Computed values

At the r2SCAN+rVV10 level, the Rh(111)/Pca2_1-Hf0.5Zr0.5O2(111)/Rh(111) junction in short circuit (6 cation planes thick, ordered alloy, fcc Rh strained to fit the film, abrupt single-domain model, polarization counted from cubic fluorite, with 1/2 O removed and 1/2 N added for each outermost cation at its top interface, polarized toward the top interface) (remark: not checked against measurements; includes any change in the interface's reconstruction) shows an energy change from the stoichiometric interface (relative to O2 and N2 at 0 K, uncorrected) of 2.42 eV per O replaced.
According to LDA on r2SCAN+rVV10 geometries, a polar Pca2_1 HfO2(001) slab between the (110) faces of two tungsten electrodes shorted together (8 cation planes, body-centred cubic W strained to fit the film, ideally sharp interfaces, monodomain, P taken relative to cubic fluorite, top interface with 1/2 N added and 1/2 O removed per outermost cation, P toward the top interface) (remark: not checked against measurements; includes any change in the interface's reconstruction) has an energy change from the stoichiometric interface (relative to O2 and N2 at 0 K, uncorrected) of 2.04 eV per O replaced.
According to PBEsol with a finer k-mesh on r2SCAN+rVV10 geometries, (001)-oriented polar orthorhombic Hf0.5Zr0.5O2 (space group Pca2_1) between short-circuited titanium-terminated TiN(111) electrodes (8 cation planes thick, ordered alloy, rock-salt TiN strained to fit the film, abrupt single-domain model, polarization counted from cubic fluorite, with 1/2 O removed and 1/2 N added for each outermost cation at its top interface, polarized away from the top interface) (remark: not checked against measurements; the film became distorted at an interface; the reference film became distorted at an interface; includes any change in the interface's reconstruction) has an energy change from the stoichiometric interface (relative to O2 and N2 at 0 K, uncorrected) of 1.88 eV per O replaced.
According to r2SCAN+rVV10, a shorted capacitor of polar (Pca21) ZrO2 (001) between Ti-ended TiN(111) electrodes (8 cation planes thick, rock-salt TiN strained to fit the film, abrupt single-domain model, polarization counted from cubic fluorite, with 1/2 O removed and 1/2 N added for each outermost cation at its top interface, polarized away from the top interface) (remark: not checked against measurements; includes any change in the interface's reconstruction) has an energy change from the stoichiometric interface (relative to O2 and N2 at 0 K, uncorrected) of 2.02 eV per O replaced.
At the LDA on r2SCAN+rVV10 geometries level, (001)-oriented polar orthorhombic HfO2 (space group Pca2_1) between short-circuited titanium-terminated TiN(111) electrodes (8 cation planes thick, rock-salt TiN strained to fit the film, abrupt single-domain model, polarization counted from cubic fluorite, with 1/2 O removed and 1/2 F added for each outermost cation at its top interface, polarized away from the top interface) (remark: not checked against measurements; includes any change in the interface's reconstruction) shows an energy change from the stoichiometric interface (relative to O2 and F2 at 0 K, uncorrected) of 0.99 eV per O replaced.